Simulation summary

Formula & Case & Method & Remark & Energy relative to 3 perovskite BaZrO3 + 1 rock-salt BaO [meV per formula unit] \\
\hline
Ba4Zr3O10 (Ruddlesden-Popper) & stress σ = 0 & LDA & not checked against measurements & -191.0 \\